First-principles data

Calculations on Co8Pt (I4/mmm) with r2SCAN yield a log moment slope with log volume of 0.46 and a hydrostatic bulk modulus of 197 GPa. With r2SCAN, we obtain for dichromium phosphide (P-62m) a log moment slope with log volume of 1.46 and a hydrostatic bulk modulus of 105 GPa. With r2SCAN+U+rVV10, we obtain for Fr3Fe2Cl8 (C2/m) a log moment slope with log volume of 0.00 and a hydrostatic bulk modulus of 16.4 GPa. With r2SCAN, we obtain for Pd2AsO4 (P-1) a log moment slope with log volume of 1.58 and a hydrostatic bulk modulus of 49.0 GPa. Calculations on W2Ni8Pt (C2/m) with r2SCAN yield a log moment slope with log volume of 20.7 and a hydrostatic bulk modulus of 248 GPa. With r2SCAN, we obtain for Ti6NiSb2 (P-62m) a log moment slope with log volume of 7.85 and a hydrostatic bulk modulus of 119 GPa. With r2SCAN, we obtain for MnCoCuZn (F-43m) a log moment slope with log volume of 0.49 and a hydrostatic bulk modulus of 140 GPa. With r2SCAN, we obtain for Ni3Ir3Ga2 (Pmmm) a log moment slope with log volume of 3.43 and a hydrostatic bulk modulus of 239 GPa. With r2SCAN, we obtain for HfZrRuIr (F-43m) a log moment slope with log volume of 4.00 and a hydrostatic bulk modulus of 199 GPa. Calculations on EuPb (P4/mmm) with r2SCAN yield a log moment slope with log volume of 0.03 and a hydrostatic bulk modulus of 38.5 GPa. With r2SCAN, we obtain for Fe7Ni5 (Cmmm) a log moment slope with log volume of 0.49 and a hydrostatic bulk modulus of 185 GPa. With r2SCAN, we obtain for Sc3Zn2Ga3 (Cmcm) a log moment slope with log volume of 0.44 and a hydrostatic bulk modulus of 89.6 GPa.